Simulation summary

formula; space group; theory; result
TbRuB2; Pnma; r2SCAN; "magnitude of CQ(B) 0.259 MHz; highest pure quadrupole resonance frequency of boron 0.146 MHz"
Sr2La4Sb3O2; I4/mmm; r²SCAN+rVV10; "magnitude of CQ(La) 57.5 MHz; highest pure quadrupole resonance frequency of lanthanum 12.1 MHz; zz component of the O electric-field-gradient tensor in its principal axis system 0.32 ×10²¹ V/m²; asymmetry parameter η of the O EFG tensor 0.00; magnitude of CQ(O) 0.198 MHz; highest pure quadrupole resonance frequency of oxygen 0.059 MHz"
MoO2Te; P-1; r²SCAN+U; "magnitude of CQ(O) 2.14 MHz; highest pure quadrupole resonance frequency of oxygen 0.638 MHz; zz component of the Te electric-field-gradient tensor in its principal axis system 95.3 ×10²¹ V/m²; asymmetry parameter η of the Te EFG tensor 0.59"
CaPd2Ag; P4/mmm; r2SCAN; "magnitude of CQ(Pd) 148 MHz; highest pure quadrupole resonance frequency of palladium 44.0 MHz; zz component of the Ag electric-field-gradient tensor in its principal axis system -8.33 ×10²¹ V/m²; asymmetry parameter η of the Ag EFG tensor 0.00"
Sc2HfAl6; P6/mmm; r2SCAN; "magnitude of CQ(Hf) 1870 MHz; highest pure quadrupole resonance frequency of hafnium 401 MHz; zz component of the Al electric-field-gradient tensor in its principal axis system 1.79 ×10²¹ V/m²; asymmetry parameter η of the Al EFG tensor 0.11; magnitude of CQ(Al) 6.35 MHz; highest pure quadrupole resonance frequency of aluminum 1.90 MHz"
LaScZn4; P6/mmm; r2SCAN; "magnitude of CQ(Sc) 0.900 MHz; highest pure quadrupole resonance frequency of scandium 0.193 MHz; zz component of the Zn electric-field-gradient tensor in its principal axis system 4.81 ×10²¹ V/m²; asymmetry parameter η of the Zn EFG tensor 0.00; magnitude of CQ(Zn) 14.2 MHz; highest pure quadrupole resonance frequency of zinc 4.26 MHz"
La2ZnTiO6; R-3; r2SCAN; "magnitude of CQ(Zn) 3.75 MHz; highest pure quadrupole resonance frequency of zinc 1.12 MHz; zz component of the Ti electric-field-gradient tensor in its principal axis system 1.03 ×10²¹ V/m²; asymmetry parameter η of the Ti EFG tensor 0.00; magnitude of CQ(Ti) 6.16 MHz; highest pure quadrupole resonance frequency of titanium 1.32 MHz"
InSb2Te; C2/m; r²SCAN+rVV10; "magnitude of CQ(Sb) 65.7 MHz; highest pure quadrupole resonance frequency of antimony 17.5 MHz; zz component of the Te electric-field-gradient tensor in its principal axis system 26.2 ×10²¹ V/m²; asymmetry parameter η of the Te EFG tensor 0.20"
TaNb2V; P4/mmm; r2SCAN; "magnitude of CQ(Nb) 5.30 MHz; highest pure quadrupole resonance frequency of niobium 0.884 MHz; zz component of the V electric-field-gradient tensor in its principal axis system -0.40 ×10²¹ V/m²; asymmetry parameter η of the V EFG tensor 0.00; magnitude of CQ(V) 0.500 MHz; highest pure quadrupole resonance frequency of vanadium 0.107 MHz"
MnRuAl2; P4/mmm; r2SCAN; "magnitude of CQ(Ru) 52.9 MHz; highest pure quadrupole resonance frequency of ruthenium 15.3 MHz; zz component of the Al electric-field-gradient tensor in its principal axis system -0.11 ×10²¹ V/m²; asymmetry parameter η of the Al EFG tensor 0.93; magnitude of CQ(Al) 0.375 MHz; highest pure quadrupole resonance frequency of aluminum 0.100 MHz"
Mg2IrIn; P4/mmm; r2SCAN; "magnitude of CQ(In) 56.1 MHz; highest pure quadrupole resonance frequency of indium 9.35 MHz"
Ba2Ca2Mg15; R-3m; r2SCAN; "magnitude of CQ(Ca) 4.31 MHz; highest pure quadrupole resonance frequency of calcium 0.924 MHz"
ZrVRu; Imma; r2SCAN; "magnitude of CQ(V) 2.13 MHz; highest pure quadrupole resonance frequency of vanadium 0.448 MHz; zz component of the Ru electric-field-gradient tensor in its principal axis system -9.14 ×10²¹ V/m²; asymmetry parameter η of the Ru EFG tensor 0.02; magnitude of CQ(Ru) 102 MHz; highest pure quadrupole resonance frequency of ruthenium 30.5 MHz"
NaLiZn2F6; C2/c; r2SCAN; "magnitude of CQ(Li) 0.097 MHz; highest pure quadrupole resonance frequency of lithium 0.053 MHz; zz component of the Zn electric-field-gradient tensor in its principal axis system -4.56 ×10²¹ V/m²; asymmetry parameter η of the Zn EFG tensor 0.89; magnitude of CQ(Zn) 13.5 MHz; highest pure quadrupole resonance frequency of zinc 3.63 MHz"
Ti2Ni9Ga; P4/mmm; r2SCAN; "magnitude of CQ(Ga) 0.802 MHz; highest pure quadrupole resonance frequency of gallium 0.401 MHz"
LaMnTeO6; C2/c; r²SCAN+U; "magnitude of CQ(Mn) 39.0 MHz; highest pure quadrupole resonance frequency of manganese 11.3 MHz; zz component of the Te electric-field-gradient tensor in its principal axis system 6.04 ×10²¹ V/m²; asymmetry parameter η of the Te EFG tensor 0.19"
RbBeP; Pnma; r²SCAN+rVV10; "magnitude of CQ(Be) 1.15 MHz; highest pure quadrupole resonance frequency of beryllium 0.577 MHz; zz component of the P electric-field-gradient tensor in its principal axis system 2.14 ×10²¹ V/m²; asymmetry parameter η of the P EFG tensor 0.13"
CuGaBr4; P-42c; r²SCAN+rVV10; "magnitude of CQ(Ga) 1.48 MHz; highest pure quadrupole resonance frequency of gallium 0.809 MHz; zz component of the Br electric-field-gradient tensor in its principal axis system 35.2 ×10²¹ V/m²; asymmetry parameter η of the Br EFG tensor 0.64; magnitude of CQ(Br) 263 MHz; highest pure quadrupole resonance frequency of bromine 140 MHz"
ordered Mg0.5Hg0.5I; R-3m; r²SCAN+rVV10; "magnitude of CQ(I) 6.35 MHz; highest pure quadrupole resonance frequency of iodine 1.91 MHz"
Ti2Mn3Ga; P63/mmc; r2SCAN; "magnitude of CQ(Mn) 25.2 MHz; highest pure quadrupole resonance frequency of manganese 7.08 MHz; zz component of the Ga electric-field-gradient tensor in its principal axis system -5.15 ×10²¹ V/m²; asymmetry parameter η of the Ga EFG tensor 0.10; magnitude of CQ(Ga) 21.3 MHz; highest pure quadrupole resonance frequency of gallium 10.7 MHz"
double perovskite Sr2MgUO6; -; r2SCAN; "magnitude of CQ(Mg) 0.568 MHz; highest pure quadrupole resonance frequency of magnesium 0.168 MHz; zz component of the U electric-field-gradient tensor in its principal axis system 6.41 ×10²¹ V/m²; asymmetry parameter η of the U EFG tensor 0.97"
Ca2ZnO3; Immm; r2SCAN; "magnitude of CQ(Zn) 11.4 MHz; highest pure quadrupole resonance frequency of zinc 3.28 MHz"
SrPd4CuSb2; R-3m; r2SCAN; "magnitude of CQ(Cu) 7.63 MHz; highest pure quadrupole resonance frequency of copper 3.82 MHz"
Zr2TaC3; I4/mmm; r2SCAN; "magnitude of CQ(Ta) 1609 MHz; highest pure quadrupole resonance frequency of tantalum 345 MHz"
C12H22Br2MgN10O6; P-1; r²SCAN+rVV10; "magnitude of CQ(Br) 37.5 MHz; highest pure quadrupole resonance frequency of bromine 20.2 MHz"
Cr(SO4)2; C2/m; r²SCAN+U+rVV10; "magnitude of CQ(S) 8.70 MHz; highest pure quadrupole resonance frequency of sulfur 4.35 MHz"
Cs2TlScS4; Fddd; r²SCAN+rVV10; "magnitude of CQ(S) 22.4 MHz; highest pure quadrupole resonance frequency of sulfur 11.2 MHz"
AlTi4Te8; F-43m; r²SCAN+rVV10; "magnitude of CQ(Ti) 16.0 MHz; highest pure quadrupole resonance frequency of titanium 3.25 MHz"
Mg2Ga2Al3; C2/m; r2SCAN; "magnitude of CQ(Ga) 9.86 MHz; highest pure quadrupole resonance frequency of gallium 5.26 MHz"
Ca4As2Se; Fd-3m; r²SCAN+rVV10; "magnitude of CQ(As) 49.1 MHz; highest pure quadrupole resonance frequency of arsenic 24.6 MHz; zz component of the Se electric-field-gradient tensor in its principal axis system 0.00 ×10²¹ V/m²"
Ba3Zn5In2O11; F-43m; r2SCAN; "magnitude of CQ(In) 11.2 MHz; highest pure quadrupole resonance frequency of indium 1.87 MHz"
ZrTiTe; Pnma; r2SCAN; "magnitude of CQ(Ti) 16.3 MHz; highest pure quadrupole resonance frequency of titanium 3.18 MHz; zz component of the Te electric-field-gradient tensor in its principal axis system 6.11 ×10²¹ V/m²; asymmetry parameter η of the Te EFG tensor 0.74"